Calculated properties

When substitutional Cr on the Si site at the 90° Shockley partial dislocation in Si (Fd-3m) (Burgers vector 1/6⟨112⟩, line along ⟨110⟩, glide plane (111), core structure: glide set, with the single-period reconstruction, one defect per 15.4 Å of line) is calculated with HSE06 on r2SCAN geometries (remark: not checked against measurements), the most stable charge state (at the core, Fermi level at mid-gap) is -1 e, the most stable charge state (in the bulk, Fermi level at mid-gap) is 0.00 e, the transition level above the bulk valence band (0/-1, at the core) is 0.43 eV and the transition level above the bulk valence band (0/-1, in the bulk) is 0.88 eV.